Simulation summary

non-crystalline Sb–Se–S (17 at.% Sb, 73 at.% Se and 10 at.% S) was studied in r2SCAN+rVV10, where its average coordination number Z equals 2.190 and its formation energy per atom equals -0.021 eV/atom.
Yb3Ir4Ge13 (Pm-3n) was studied in r²SCAN, where its electric field gradient V_zz at Ir equals 6.56 ×10²¹ V/m², its asymmetry parameter of the electric field gradient at Ir equals 0.00, its Ir quadrupolar coupling magnitude equals 129 MHz and its highest Ir NQR frequency equals 64.7 MHz.
Within r²SCAN, monoclinic Cu2Sc2Ge4O13 (P2_1/m, #11) is found to have a one-dimensional r.m.s. amplitude of vibration of copper atoms at 0 K of 0.044 Å, a one-dimensional r.m.s. amplitude of vibration of scandium atoms at 0 K of 0.041 Å, a one-dimensional r.m.s. amplitude of vibration of germanium atoms at 0 K of 0.036 Å and a one-dimensional r.m.s. amplitude of vibration of oxygen atoms at 0 K of 0.059 Å.
triclinic C16H22CdN4O8 (P-1, #2) was studied in r2SCAN+rVV10 shifted to the HSE06 gap, where its Abbe number (ν_d) equals 12.
Within r2SCAN+rVV10, cubic PbTiO3 (100)/tetragonal AlInP2 (001) [zincblende (100)] is found to have an ideal work of separation of 1.85 J m-2, a shortest nearest-neighbour distance across the interface of 1.82 Å and an interface dipole potential step ΔV of -1.11 eV.
orthorhombic TlBiHgTe3 (Cmcm, #63) was studied in r2SCAN+rVV10, where its asymmetry parameter of the electric field gradient at Tl equals 0.07.
Within r²SCAN, monoclinic Cr4Rh3Ir2 (C2/m, #12) is found to have an E_above_hull of 32 meV per atom.
Within r2SCAN + SOC, electron transport in orthorhombic YPtGe2 (Immm, #71) (remark: The undoped crystal's own electrons and holes change the coefficient by 10 μV/K or more up to 10²¹ per cm³ at 300 K, up to 10²¹ at 600 K and up to 10²¹ at 900 K, and the second set's often at heavier doping and lower temperature too. Those values, of which some even have their sign reversed, hang on the overlap, and on giving electrons and holes the same relaxation time. HSE06 gives these bands no gap) is found to have a Seebeck coefficient S at T = 300 K and doping concentration 1e+18 cm⁻³ of 2 uV/K, a Seebeck coefficient S at T = 300 K and doping concentration 1e+19 cm⁻³ of 2 uV/K and a Seebeck coefficient S at T = 300 K and doping concentration 1e+20 cm⁻³ of 2 uV/K.
Within r2SCAN + SOC, orthorhombic Sc2CoNiGa (Imm2, #44) is found to have a m_L(Co) with the spin axis along [0.12 1 0] of 0.027 μB and a μ_orb of Co (spins ∥ c) of 0.024 μB.
Within r2SCAN with HSE06 band edges, W on Ta's site in Bi3TaO7 (P-1) (site 1b at 0 0 0.5, in the growth that favours it most) (remark: further charges may be stable) is found to have a charge-state +1 formation energy (E_F at the VB maximum) of -1.86 eV and a charge-state 0 formation energy (E_F at the VB maximum) of 1.01 eV.
monoclinic CsTlSe4 (Cm, #8) was studied in r2SCAN+rVV10 shifted to the HSE06 gap, where its coefficient of direct absorption for 589 nm light equals 15 per μm.
Within r²SCAN, hexagonal ScPtGe (P6_3mc, #186) is found to have an electric field gradient V_zz at Pt of 14.1 ×10²¹ V/m² and an asymmetry parameter of the electric field gradient at Pt of 0.00.
Holes in monoclinic C4H2KN3O (P2_1/c, #14) was studied in r2SCAN + SOC (remark: The holes are so heavy that they may hop rather than move in bands, which the calculation assumes), where its Seebeck coefficient S at T = 300 K and doping concentration 1e+18 cm⁻³ equals 804 uV/K, its Seebeck coefficient S at T = 300 K and doping concentration 1e+19 cm⁻³ equals 605 uV/K, its Seebeck coefficient S at T = 300 K and doping concentration 1e+20 cm⁻³ equals 406 uV/K and its Seebeck coefficient S at T = 300 K and doping concentration 1e+21 cm⁻³ equals 204 uV/K.
A W_Ta center in monoclinic SrLaMgTaO6 (Pc, #7) was studied in r2SCAN with HSE06 band edges, where its luminescence band width at 300 K for capture of a hole by the defect with charge 0 equals 0.68 eV.
Within r2SCAN with HSE06 band edges, a Mn_Rh center in rhodium sesquioxide(II) (at the defect's most favorable μ limit) (remark: further charges may be stable) is found to have a midgap formation energy of 0.48 eV.
Within r2SCAN + SOC, KTlFeBr5 (C2/c) is found to have a m_L(Fe) with the spin axis along [0.29 0 1] of 0.072 μB and an orbital moment μ_L of Fe for b-axis magnetisation of 0.060 μB.